Simulation summary

formula	symmetry	method	result
KLuS2O8	R-3	r²SCAN	average Bader charge of K 0.91 e; average Bader charge of Lu 2.35 e; average Bader charge of S 4.10 e; average Bader charge of O -1.43 e
Al2AgSc2	P4/mbm	r²SCAN	average Bader charge of Sc 1.43 e; average Bader charge of Ag -1.90 e; average Bader charge of Al -0.47 e
Ti6VS12	C2/m	r²SCAN	average Bader charge of Ti 1.80 e; average Bader charge of V 1.41 e; average Bader charge of S -1.02 e
Al2GeBr8	C2/m	r²SCAN+rVV10	average Bader charge of Al 2.36 e; average Bader charge of Ge 1.02 e; average Bader charge of Br -0.72 e
HfMn6GaSn5	P-6m2	r²SCAN	average Bader charge of Hf 1.39 e; average Bader charge of Mn 0.24 e; average Bader charge of Ga -0.60 e; average Bader charge of Sn -0.45 e
NbRb2Br5Cl	I4mm	r²SCAN+rVV10	average Bader charge of Rb 0.87 e; average Bader charge of Nb 2.01 e; average Bader charge of Br -0.63 e; average Bader charge of Cl -0.62 e
In3NaCl4	Pmn21	r²SCAN+rVV10	average Bader charge of Na 0.89 e; average Bader charge of In 0.73 e; average Bader charge of Cl -0.77 e
GaPt2BaGe	I4mm	r²SCAN	average Bader charge of Ba 1.34 e; average Bader charge of Pt -0.91 e; average Bader charge of Ga 0.34 e; average Bader charge of Ge 0.14 e
Ga5Ni2Sc5	C2/m	r²SCAN	average Bader charge of Sc 1.46 e; average Bader charge of Ni -1.02 e; average Bader charge of Ga -1.05 e
ScRbFr2Cl6	Fm-3m	r²SCAN+rVV10	average Bader charge of Fr 0.90 e; average Bader charge of Rb 0.85 e; average Bader charge of Sc 2.02 e; average Bader charge of Cl -0.78 e
InMg3Ca6	P21/m	r²SCAN	average Bader charge of Ca 1.17 e; average Bader charge of Mg -1.50 e; average Bader charge of In -2.56 e
FrH5I2O6F4	P21/c	r²SCAN	average Bader charge of Fr 0.96 e; average Bader charge of H 0.66 e; average Bader charge of I 2.84 e; average Bader charge of O -1.17 e; average Bader charge of F -0.72 e
TiMnS3	R-3	r²SCAN	average Bader charge of Mn 1.31 e; average Bader charge of Ti 1.86 e; average Bader charge of S -1.06 e
TlCm5Se8	I-4	r²SCAN+rVV10	average Bader charge of Tl 0.50 e; mean net Bader charge per curium atom 1.76 e; average Bader charge of Se -1.16 e
K2NiAs2	Cmcm	r²SCAN+rVV10	average Bader charge of K 0.76 e; average Bader charge of Ni -0.01 e; average Bader charge of As -0.75 e
NiSc2S	Cmcm	r²SCAN	average Bader charge of Sc 1.56 e; average Bader charge of Ni -1.54 e; average Bader charge of S -1.59 e